Task: estimate the RPBE on rescaled r²SCAN geometries result for a substrate-free layer, 0.36 nm thick, parallel to the (101) plane of tetragonal Os2Al3 (I4/mmm) (6 atomic planes thick, aluminum outermost on each side, initially 0.59 Å from the aluminum plane beneath, conduction along [1-1-1] at 300 K) (remark: not checked against measurements).
Answer: ballistic conductance per unit width for a Fermi level shift of -0.2 eV 0.968 G₀/nm, ballistic conductance per unit width for a Fermi level shift of -0.1 eV 1.08 G₀/nm, ballistic conductance per unit width for a Fermi level shift of +0.1 eV 1.40 G₀/nm and ballistic conductance per unit width for a Fermi level shift of +0.2 eV 1.07 G₀/nm

Q: What does rev-vdW-DF2//r²SCAN+rVV10 give for the reaction N2H4(g) → NH2* + NH2* (dissociative adsorption; NH2 goes to the N atom and NH2 to the In atom) at two bonded surface atoms (bare In and bare N) on clean (11-20) surface of InN (1.40 nm² surface cell) (remark: not checked against measurements)?
A: The pre-reaction adsorption energy, negative when bound is -1.85 eV and the energy change on going from the separated reactants to the product is -1.50 eV.

Q: What does B3LYP-D4/C-PCM give for the first intermediate in the aqueous cleavage of the Si-Si bond of Si(OH)3-Si(SiH3)2GeH3 (a cluster model of SiGe) by F⁻ (3 further explicit waters, etchant at 1 mol/L, associative path; at this point: adduct)?
A: The distance between the central Si and the leaving Si is 2.361 angstrom, the new Si–F bond length is 1.776 angstrom and the bond angle between the newly attached and departing groups is 87 °.

Q: What does LAK on r²SCAN geometries give for an O atom (bonded to 3 In and 1 Ga; 2.57 Å from the defect) at an O vacancy with one H 2.8 Å away (charge -1; as H on metal; the missing O was bonded to 2 In and 2 Ga; the metals nearest to the vacant site are In at 1.8 Å, Ga at 1.9 Å, In at 2.2 Å, Ga at 2.5 Å and Ga at 3.6 Å) in amorphous In-Ga mixed oxide with a molar In-to-Ga ratio of 2:1 (remark: such values missed their lab check; a learned potential made the glass; metals trap two of the electrons, and in HSE06 such forms are almost never as stable as charge +1; includes a lasting rearrangement of the glass)?
A: The ¹⁷O quadrupolar coupling constant C_Q is -2.87 MHz.

Q: What does r²SCAN-D4/SMD//B3LYP-D4 give for the Si-N cleavage reaction in silicon nitride wet etching by aqueous H2PO4⁻ (model cluster Si(NH2)2(OH)-N(SiH3)2) (3 extra explicit H2O, [etchant] = 1 M, associative alternative to the lowest pathway found) (remark: this method missed its lab check; ωB97M-V's Si-N barriers are far below those from measured etch rates)?
A: The Gibbs free energy of activation ΔG‡ at 25 °C for the greatest climb from the reactants or any previously reached minimum is 28.2 kJ mol⁻¹.

Task: estimate the ωB97M-V/SMD//B3LYP-D4 result for the third intermediate in the aqueous oxidation of the In-N bond of InCl2(H2O)-NH2 (a cluster model of InN) by Br2 (3 further explicit waters, etchant at 1 mol/L, multistep oxidation; at this point: with the bond whole and a new group other than water on the metal after the oxidant has split).
Answer: In(central)–N(leaving) Wiberg index 0.27, IAO partial charge of the central In 1.14 e, net atomic charge of the leaving N from IAO population analysis -0.69 e and WBI(In–Br, new bond) 0.65

Task: estimate the HSE06 result for interstitial In near the interface of amorphous HfO2 on amorphous InGaZn4O7 (6.0 Å into the amorphous HfO2 from interface 1, bonded to 6 O at charge +3, bonded to 1 Hf + 3 O at charge +1) (remark: one site in one model; one charge is only metastable; not converged with the cell's size; this method missed its lab check).
Answer: +2/+1 CTL referenced to the VBM of amorphous HfO2 3.22 eV and E_C − E_t (+2/+1, a-HfO2) 2.33 eV

Task: estimate the transition-state theory with Eckart tunneling on PW6B95-D3(BJ)//ωB97X-D3(BJ) result for the reaction Sn(N(CH3)2)4(g) + Si2H6(g) → Sn(N(CH3)2)3(SiH3)(g) + SiH3N(CH3)2(g) (remark: not checked against measurements).
Answer: log10 k at 100 °C (high-pressure limit, k in cm³ molecule⁻¹ s⁻¹) -25.8, log10 k at 200 °C (high-pressure limit, k in cm³ molecule⁻¹ s⁻¹) -23.7, log10 k at 300 °C (high-pressure limit, k in cm³ molecule⁻¹ s⁻¹) -22.3 and log10 k at 400 °C (high-pressure limit, k in cm³ molecule⁻¹ s⁻¹) -21.2

Q: What does r2SCAN give for an O atom (bonded to 2 In and 2 Zn; 3.54 Å from the defect) at an O vacancy holding one H (charge -1; as H on metal; the missing O was bonded to 2 In and 2 Zn; nearest metals Zn at 1.7 Å, In at 1.9 Å, Zn at 2.2 Å, In at 2.4 Å and Zn at 3.3 Å) in amorphous In-Ga-Zn oxide (In:Ga:Zn = 3:1:1) (remark: such values missed their lab check; a learned potential made the glass; it may ionize in a larger cell; metals trap two of the electrons, and in HSE06 such forms are almost never as stable as charge +1; the sign means little, as η is near 1)?
A: The ¹⁷O quadrupolar coupling constant C_Q is 2.89 MHz and the quadrupolar asymmetry parameter η_Q is 0.94.

Q: What does PBEsol give for Ta interface diffusion at the Rh(111) ∥ α-quartz SiO2(0001) CSL interface (O-terminated) (surface cell ratio 13:4, misorientation 13.9°, ε1 = -1.5% and ε2 = -1.5% in SiO2) (remark: the same calculation in r2SCAN missed its lab check; an idealized interface)?
A: The migration energy of the Ta–vacancy pair on Rh sites along [-101] is 2.81 eV and the migration energy of the Ta–vacancy pair on Rh sites along [1-21] is 2.81 eV.

Task: estimate the r²SCAN+rVV10 result for the etch step (*O)2SiCl2 + HCl(g) + H2O(g) → (*O)SiCl3 + *OH + H2O(g) (HCl breaking the Si-O back bond, with H2O as the proton's relay) on α-quartz SiO2(0001) with a geminal silanol density of 9.7 nm⁻² (1.44 nm² surface cell).
Answer: Δμ_⊥ per cell (outward positive, post-step minus pre-step surface, any gas product gone) 0.16 e Å

Q: What does r2SCAN give for substitutional gallium on the aluminum site complexed with a vacant oxygen site (GaAl–VO) in α-alumina (R-3c) (μ_tot(q = +1) = 1 μB, μ_tot(q = 0) = 0 μB) (remark: one charge is never the lowest (negative U))?
A: The mass-weighted lattice relaxation ΔQ between the +1 and 0 charge states is 4.06 amu^½ Å and the largest shift in atomic position between the relaxed +1 and 0 charge states is 0.46 angstrom.

Task: estimate the TASK on r²SCAN geometries result for BP (F-43m) with 3.12% of the P atoms replaced by C (1.3×10²¹ cm⁻³) (non-SOC calculation, ordered array of neutral impurities, host at its undoped r2SCAN lattice constants) (remark: not checked against measurements).
Answer: energy difference between the valence band edge and the Fermi level (E_v − E_F) 0.398 eV and E_CBM − E_F 1.875 eV

Q: What does ωB97M-V//ωB97X-D3(BJ) give for the gas-phase ion-pair formation e⁻ + MgCp(NHtBu) → Mg(NHtBu)⁺ (rearranged) + Cp⁻ + e⁻ (remark: not checked against measurements)?
A: The minimum energy thermochemically required for the reaction at 0 K is 8.39 eV.

Q: What does r²SCAN on HSE06 geometries give for substitutional cobalt on the titanium site (CoTi) in antiferrodistortive strontium titanate (charge +1, spin 1, about C1 symmetry, nucleus: O with 1 Ti at 1.88 Å, 1 Co at 1.99 Å and 3 Sr at 2.68 to 2.77 Å, 1.99 Å from the atom with the most spin) (remark: a lower, rearranged state exists; some of the distortion may be the host's own; in a test radical the isotropic part was over 25% off the all-electron value)?
A: The ¹⁷O isotropic hyperfine coupling constant is -1.27 MHz and the axial component of the ¹⁷O hyperfine tensor, (A∥ − A_iso)/2 is 0.59 MHz.

Q: What does HSE06 give for Cd substitutional at the W site of freestanding single-layer 2H-WS2 (remark: a lower bound, as the guest's own compounds aren't counted; not checked against measurements)?
A: The formation energy of the neutral defect (W-rich, Cd from hcp Cd) is 6.30 eV and the formation energy of the neutral defect (S-rich, Cd from hcp Cd) is 3.55 eV.

Task: estimate the ωB97M-V/SMD//B3LYP-D4 with no outer waters result for the aqueous [WO2(C3H3O4)2(OH)]⁻ ion (distorted octahedral, singlet, ligand bound by 3 carboxyl O, protonated at carboxyl O ×2; ligand, in any protonation state: malonate).
Answer: E_HOMO -10.496 eV, LUMO eigenvalue (state may have diffuse character) 0.606 eV, continuum solvation free energy ΔG_solv -289.2 kJ mol⁻¹ and μ (center-of-mass origin) 10.07 D

Task: estimate the optB86b-vdW on r²SCAN geometries result for Hf migration by the vacancy mechanism in NbAl3 (I4/mmm) (on Al's site, paired with a vacancy of Al) (remark: the same calculation in r2SCAN missed its lab check; an upper bound).
Answer: activation energy of diffusion at a fixed vacancy concentration 1.01 eV

Q: What does LAK on r²SCAN geometries give for a Zn atom (neighbours O at 1.86, 1.88 and 1.91 Å; nearest metal Ga at 3.10 Å; 2.3 Å from the defect) at an O vacancy (charge +1; the missing O was bonded to 2 Ga and 1 Zn; nearest metals Ga at 1.7 Å, Zn at 2.3 Å, Ga at 3.1 Å, Ga at 3.3 Å and Ga at 3.4 Å) in amorphous Ga-Zn mixed oxide with a molar Ga-to-Zn ratio of 2:1 (remark: not checked against measurements; a learned potential made the glass; it may ionize in a larger cell; the isotropic part lacks core polarization; this form is never the stable one in HSE06)?
A: The contact hyperfine coupling to the Zn-67 nucleus is 6.6 MHz, the ⁶⁷Zn HFC tensor principal value of least magnitude is 4.3 MHz, the ⁶⁷Zn hyperfine tensor eigenvalue of second-largest magnitude is 5.6 MHz and the largest-magnitude principal value of the ⁶⁷Zn hyperfine tensor is 10.1 MHz.

Q: What does r2SCAN give for the Σ7 (321)[-111] symmetric tilt grain boundary in bcc W (uniaxially strained along the GB normal at 0 K with no lateral relaxation, 60-site bicrystal, minimum width 5.5 Å, GB spacing 13 Å, kinetic-energy cutoff 450 eV, strain from the length of the clean bicrystal) (remark: not fully relaxed)?
A: The r_void (largest void, to the closest nucleus) at 18% applied strain is 3.2 angstrom and the maximum lateral displacement between neighbouring atoms at 18% strain is 2.3 angstrom.

Q: What does LAK on r²SCAN geometries give for an O atom (neighbours Zn at 1.88 Å (which has 4 O), In at 2.01 Å (4 O), In at 2.15 Å (6 O); 2.73 Å from the defect) at an O vacancy holding two H (charge 0; as two H on metals; the missing O was bonded to 3 In and 1 Zn; nearest metals Zn at 1.9 Å, In at 2.1 Å, In at 2.2 Å, In at 2.8 Å and In at 3.0 Å) in amorphous In-Zn mixed oxide with a molar In-to-Zn ratio of 1:1 (remark: such values missed their lab check; a learned potential made the glass)?
A: The ¹⁷O quadrupolar coupling constant C_Q is 4.78 MHz and the quadrupolar asymmetry parameter η_Q is 0.37.

Q: What does PBEsol ΔSCF on r²SCAN geometries give for substitutional aluminum on the boron site complexed with a boron-on-nitrogen antisite defect (AlB–BN) in hexagonal boron nitride (at the measured lattice, charge +2, atom: N with 4 B at 1.54 to 1.63 Å, 1.6 Å from the defect) (remark: such values missed their lab check)?
A: The N 1s core-level binding energy shift from the defect-free crystal is 3.03 eV.

Task: estimate the r²SCAN+rVV10 result for the band of the symmetric C-H stretch of CH3 bonded to O (one mode per cell) at the reacting site before the step OMe* → O* + CH3* (earlier: OMe is adsorbed alone) on Rh(111) (clean) (cell area 1.0 nm²) (remark: not checked against measurements).
Answer: surface-normal component of the infrared intensity per cell 22 km/mol

Q: What does CCSD(T)//ωB97X-D3(BJ) give for the gas-phase dissociative electron attachment e⁻ + Pt(MeCp)Me → Pt(MeCp)⁻ (rearranged) + CH3 (remark: not checked against measurements; a ground state's spin is unsure)?
A: The minimum energy thermochemically required for the reaction at 0 K is 1.28 eV.

Q: What does HSE06 give for sodium in an interstitial position (Na_i) in zinc blende cadmium telluride (chemical potentials referenced to the elemental phases) (remark: a lower state may be missing; not checked against measurements)?
A: The formation energy with the Fermi level at midgap is -0.81 eV, the lowest-formation-energy charge state at midgap is 1 e and the defect formation energy at the valence band maximum (q = +1) is -1.60 eV.

Task: estimate the harmonic transition-state theory on optB88-vdW//rev-vdW-DF2 result for Ni(tmeda)Cl2* + AlH2* → Ni(tmeda)Cl* + AlH2Cl* over Al-terminated Ni2Al3(10-11) (tmeda: tetramethylethylenediamine) (remark: the same calculation in rev-vdW-DF2 missed its lab check on barriers; a lower path, on which other bonds change too, may exist).
Answer: log10(k_f/s⁻¹) at 200 °C, per site at unit coverages 7.1, log10(k_f/s⁻¹) at 300 °C, per site at unit coverages 8.1, log10(k_f/s⁻¹) at 400 °C, per site at unit coverages 8.9 and log10(k_rev/s⁻¹) at 300 °C, per site at unit coverages 3.3

Task: estimate the DD-r²SCAN result for a divacancy (V2) (VGe–VGe) in diamond-cubic germanium (Fd-3m) (μ_tot(q = -2) = 2 μB, μ_tot(q = -3) = 1 μB) (remark: the spin is unsure; a lower electronic state was found; less sure for a partly filled level).
Answer: (2-/3-) CTL above the VBM 0.46 eV and (2-/3-) CTL below the CBM 0.24 eV

Q: What does HSE06 (relaxed in HSE06) give for Cl occupying the oxygen site in a-InGaZnO4 (oxygen site, original nearest neighbors: Zn 1.91 Å, In 2.16 Å, In 2.16 Å, In 2.29 Å) (remark: a learned potential made the glass; not checked against measurements; one site in one model)?
A: The Fermi level, counted upwards from the conduction band minimum, at which the ion takes two electrons and parts into a neutral O vacancy and a distant ion (charge +1) is 0.44 eV.

Q: What does r²SCAN+rVV10//rev-vdW-DF2 give for atomic F adsorbed on Si-terminated PtSi(011) (axes b < a < c) precovered with 5.7 F per nm² (1.58 nm² cell) (remark: the same calculation in rev-vdW-DF2 missed its lab check on clean surfaces; the surface itself rearranges; the layer rearranges into a lower form than its reference)?
A: The adsorption energy, with more negative values meaning stronger binding is -4.55 eV and the change in adsorption energy relative to the clean surface (positive = weaker binding) is 1.15 eV.

Task: estimate the RPBE ΔSCF on r²SCAN+rVV10 geometries result for a surface Ta atom (bonded to 10 Ta, and to Ga of the adsorbate; level with the adsorbate-free surface's top heavy atom; one of 3 alike) beside the adsorbed product of the step GaMe3 → GaMe2* + Me* on Ta(110) (clean surface) (θ = 0.81 nm⁻²) (remark: its lab check passed, but had no case like this; the product may have lower forms).
Answer: Ta 4f7/2 BE (vs. E_F, one-point calibration to experiment) 21.94 eV and Ta 4f7/2 core-level shift with respect to the substrate line 0.37 eV

Q: What does HSE06-D3(BJ)//r²SCAN+rVV10 give for the reaction SiCl3* → SiCl2* + Cl* (further dissociation; following Si2Cl6 → SiCl3* + SiCl3*; the grafted Si is bonded to one N of the surface; SiCl3 = trichlorosilyl) on bare beta-Si3N4(0001) (1.50 nm² surface cell) (remark: not checked against measurements; the starting surface has a lower form)?
A: The forward reaction barrier, E_a,fwd is 0.60 eV.

Q: What does LAK on r²SCAN geometries give for a Ga atom (bonded to 4 O at 1.82 to 1.86 Å) (the highest in coupling of 3 such) in a-InGaZnO (In:Ga:Zn = 1:4:1) (no defects, quench #3) (remark: such values missed their lab check; a learned potential made the glass)?
A: The ⁷¹Ga C_Q is 21.1 MHz.